Calculated properties

r²SCAN gives CaLa2RuO6 in P21/c a bulk-to-shear modulus ratio of 3.05, a longitudinal sound velocity vL of 5.84 km s⁻¹, a shear-wave speed cs of 2.79 km s⁻¹, an average sound velocity of 3.14 km s⁻¹, a characteristic Debye temperature Θ of 391 K and a κph,min of 1.1 W/mK.
r²SCAN+rVV10 gives BaSr5Te6 in C2/m a bulk-to-shear modulus ratio of 1.61, a longitudinal sound velocity vL of 3.66 km s⁻¹, a shear-wave speed cs of 2.14 km s⁻¹, an average sound velocity of 2.37 km s⁻¹, a characteristic Debye temperature Θ of 210 K and a κph,min of 0.39 W/mK.